Simulation summary

monoclinic zirconia, C_O-C_O, charge -1, spin 1/2, on the O site with 4 Zr at a mean 2.21 Å and the O site with 3 Zr at a mean 2.09 Å, about C1 symmetry, nucleus: Zr with 5 O at 2.04 to 2.51 Å and 2 C at 2.14 to 2.18 Å, 2.18 Å from the atom with the most spin; PBEsol on HSE06 geometries (remark: hardly checked against measurements for such a metal; this charge is never the stable one; much of the isotropic part may be the PAW potential's error; the isotropic part is numerically unsure by about 3 MHz; the orbital term is left out, and may be large; the isotropic part lacks core polarization); isotropic component of the ⁹¹Zr hyperfine tensor: 7.69 MHz